DFT results

r2SCAN gives an extra Ni atom in amorphous SrTiO3 (charge +3, Fermi level at mid-gap, mean over cells' lowest sites) (remark: not checked against measurements; a learned potential made the glass) a solution energy relative to bulk Ni of 1.37 eV and a solution energy (atomic Ni reference) of -3.22 eV.